[r2SCAN+rVV10] polar o-phase of HfO2 (Pca2₁), biaxial strain +1% in the (001) film plane, domain-wall-free polarization switching through the t-phase (remark: not checked against measurements): activation barrier for ferroelectric switching = 87.0 meV per formula unit, spontaneous polarization P_s (half the switched charge along c) = 50.5 μC/cm2